Q: What does DFT-r2SCAN give for monoclinic Ga2Se3 (+2% uniaxial strain along [001])?
A: The largest Se–ligand distance in the first coordination shell is 2.480 Å and the average Poisson strain is -0.459 %.

Q: What does r²SCAN+D3(BJ) give for GaAlSe3 (Cmc21) (+1% uniaxial strain along [001])?
A: The largest Se–ligand distance in the first coordination shell is 2.722 Å and the average Poisson strain is -0.145 %.

Q: What does DFT-r2SCAN give for ordered Sn0.2Ge0.8Se (C2/m) (-1% uniaxial strain along [100])?
A: The largest Se–ligand distance in the first coordination shell is 2.937 Å and the average Poisson strain is 0.240 %.

Q: What does DFT-r2SCAN give for Ta2Se3 (P21/m) (-1.5% biaxial strain in the (001) plane)?
A: The largest Se–ligand distance in the first coordination shell is 2.988 Å and the lattice strain perpendicular to the (001) planes is 1.063 %.